In4Al2P3Sb2As in R3, -0.75% biaxial strain in the (10-10) plane by vdW-DF2 -> E_strain 0.887 meV/atom, mean biaxial stress (tension positive) -0.629 GPa
γ-trititanium pentaoxide in C2/c, No. 15, +3% shear strain between [010] and [100] by GFN1-xTB (tight binding) -> E_strain 1.587 meV/atom, shear stress τ 1.826 GPa
HfSe4Sn in P-3m1, No. 164, +2% biaxial strain in the (0001) plane by LDA -> E_strain 7.977 meV/atom, mean biaxial stress (tension positive) 2.641 GPa
BaSn2Te3 in P-3m1, +1.2% uniaxial strain along [0001] by PET-OMat-S (machine-learned potential) -> E_strain 0.569 meV/atom, tension-positive uniaxial stress 0.405 GPa